Calculations on YZrN$_{2}$ (R$\bar{3}$m, #166) with GGA-PBEsol yield a lowest optical-branch frequency at the BZ center (negative for an imaginary mode) of 161.8 1/cm, a phonon contribution to the basal-plane electrical resistivity at room temperature of 12.60 uOhm cm, a c-axis ρ$_{e}$-ph at room temperature of 11.36 uOhm cm, an electron-phonon coupling parameter of 0.424 and an electron mean free path at room temperature of 9.949 nm.